First-principles data

* BaSrTi2O6 (Fm-3m), +3% biaxial strain in the (001) plane: rigid-ion Morse (force field) volume 13 Å³/atom
* ZrSeTe, ultrathin sheet: r²SCAN (remark: doubtful) electron affinity 5.2 eV